First-principles data

According to HSE06, the vacancy-Hf pair (VLa–HfLa) in A-type lanthanum oxide (charge -3, spin 1/2, about C1 symmetry, nucleus: La with 7 O at 2.32 to 2.76 Å, 3.86 Å from the atom with the most spin) (remark: not fully relaxed; probably depends on the cell's size; the isotropic part lacks core polarization) has an isotropic HFCC for lanthanum-139 of 21.2 MHz and a lanthanum-139 axial hyperfine parameter b (with A∥ = a + 2b) of -0.39 MHz.